Simulation summary

Q: What does HISS give for substitutional vanadium on the Ti site in anatase (TiO2) (net spin 1 μB at charge 0 and 2 μB at charge -1) (remark: the host also self-traps holes; such values missed their lab check)?
A: The vertical emission energy if radiative (hole capture at charge -1) is 2.07 eV and the vertical photoionization energy (hole release from charge 0) is 4.35 eV.

Task: estimate the hybrid DFT (HSE06) result for the W interstitial in GaAs (net spin 3 μB at charge +3 and 2 μB at charge +2) (remark: such energies were too low in their lab check).
Answer: vertical emission energy if radiative (electron capture at charge +3) 1.17 eV and vertical photoionization energy (hole release from charge +3) 0.18 eV

Q: What does hybrid DFT (HSE06) give for the complex formed by substitutional C on the O site and the K interstitial in α-quartz SiO2 (P3221) (net spin 1 μB at charge +2 and 2 μB at charge +1, in a metastable form at charge +1) (remark: it has rearranged away from the named sites; a lower electronic state was found; such energies were too low in their lab check)?
A: The vertical emission energy if radiative (electron capture at charge +2) is 1.50 eV and the vertical photoionization energy (hole release from charge +2) is 6.32 eV.

Task: estimate the hybrid DFT (HSE06) result for the N interstitial in HfZrO4 (Pc) (net spin 0 μB at charge +5 and 1 μB at charge +4, in a metastable form at charge +5) (remark: a lower electronic state was found; one charge is never the lowest (negative U); an unsure charge correction; a lower structure may be missing; such energies were too low in their lab check).
Answer: vertical emission energy if radiative (electron capture at charge +5) 3.73 eV

Q: What does HISS give for the complex formed by substitutional Cl on the C site and the H interstitial in 4H-SiC (P63mc) (on the quasi-cubic site of C, net spin 0 μB at charge +2 and 1 μB at charge +1) (remark: such values missed their lab check)?
A: The vertical emission energy if radiative (electron capture at charge +2) is 0.55 eV, the vertical photoionization energy (electron release from charge +1) is 1.85 eV, the vertical emission energy if radiative (hole capture at charge +1) is 1.83 eV and the vertical photoionization energy (hole release from charge +2) is 3.13 eV.

Task: estimate the hybrid DFT (HSE06) result for the complex formed by substitutional W on the Hf site and an O vacancy defect in m-HfO2 (on the O site with 3 Hf neighbours at a mean 2.08 Å, net spin 2 μB at charge +2 and 1 μB at charge +1, in a metastable form at charge +2 and +1) (remark: the host also self-traps holes; such energies were too low in their lab check).
Answer: vertical emission energy if radiative (hole capture at charge +1) 2.39 eV and vertical photoionization energy (hole release from charge +2) 4.37 eV

Task: estimate the DFT (r2SCAN) result for interstitial O in cubic Y2O3 (Ia-3) (net spin 1 μB at charge +1 and 0 μB at charge 0) (remark: such energies were too low in their lab check).
Answer: vertical emission energy if radiative (electron capture at charge +1) 3.31 eV

Q: What does DD-r²SCAN give for substitutional Rh on the Ti site in tetragonal SrTiO3 (net spin 1 μB at charge 0 and 0 μB at charge -1) (remark: depends on the cell's size; may include a distortion of the host itself; such values missed their lab check)?
A: The vertical emission energy if radiative (electron capture at charge 0) is 1.41 eV, the vertical photoionization energy (electron release from charge -1) is 3.09 eV, the vertical emission energy if radiative (hole capture at charge -1) is 0.66 eV and the vertical photoionization energy (hole release from charge 0) is 2.34 eV.

Task: estimate the DFT (r2SCAN) result for Cu on In's site in zinc-blende InP (F-43m) (net spin 2 μB at charge 0 and 1 μB at charge -1) (remark: such energies were too low in their lab check).
Answer: vertical emission energy if radiative (electron capture at charge 0) 0.73 eV, vertical photoionization energy (electron release from charge -1) 0.87 eV, vertical emission energy if radiative (hole capture at charge -1) 0.16 eV and vertical photoionization energy (hole release from charge 0) 0.30 eV

Q: What does hybrid DFT (HSE06) give for the complex formed by a substitutional Se dopant and the Ni interstitial in Si (net spin 0 μB at charge +2 and 1 μB at charge +1) (remark: such energies were too low in their lab check)?
A: The vertical emission energy if radiative (electron capture at charge +2) is 0.61 eV, the vertical photoionization energy (electron release from charge +1) is 0.72 eV, the vertical emission energy if radiative (hole capture at charge +1) is 0.42 eV and the vertical photoionization energy (hole release from charge +2) is 0.53 eV.

Q: What does HISS give for the complex formed by substitutional Hf on the Al site and the H interstitial in alpha-Al2O3 (R-3c) (net spin 0 μB at charge +2 and 1 μB at charge +1, in a metastable form at charge +1) (remark: one charge is never the lowest (negative U); the pair isn't bound at some charges; such values missed their lab check)?
A: The vertical emission energy if radiative (electron capture at charge +2) is 0.95 eV, the vertical photoionization energy (electron release from charge +1) is 3.34 eV, the vertical emission energy if radiative (hole capture at charge +1) is 6.11 eV and the vertical photoionization energy (hole release from charge +2) is 8.49 eV.

Q: What does hybrid DFT (HSE06) give for a substitutional Li dopant in cubic diamond (C) (net spin 1 μB at charge -2 and 0 μB at charge -3) (remark: an unsure charge correction; such energies were too low in their lab check)?
A: The vertical emission energy if radiative (electron capture at charge -2) is 0.73 eV, the vertical photoionization energy (electron release from charge -3) is 1.18 eV, the vertical emission energy if radiative (hole capture at charge -3) is 4.11 eV and the vertical photoionization energy (hole release from charge -2) is 4.56 eV.